Calculated properties

Within r²SCAN, Pb4HgPd (I422, no. 97) (-1% axial strain in the [001] direction) is found to have a density of states within about 0.2 eV of the Fermi level of 0.393 states/eV per atom, an energy relative to the unstrained cell of 0.416 meV/atom and a uniaxial stress, positive in tension of -0.450 GPa.